Calculated properties

We ran LDA on Na₂PH (I4mm) (remark: doubtful) and found that its CBM effective mass is 0.46 m_0.